DFT results

Crystal  Space group  System  Functional  Remark  Result
MnBr$_2$  P$\bar{3}$m1, #164  with the lattice vectors of CoBr$_2$  rev-vdW-DF2  without LO-TO splitting  top optical phonon 231 cm⁻¹
HfWTi$_2$O$_8$  Cm, #8  -  PBEsol  -  volume 13 Å³ per atom
Lu$_2$InGaO$_6$  P$\bar{6}$m2, #187  -  PBEsol  -  density 8.185 g/cm³; mean distance to the nearest neighbour 2.049 Å; lattice constant a 3.525 Å
Ga$_3$AsSb$_2$  Imm2, #44  -  PBE  -  volume 28 Å³ per atom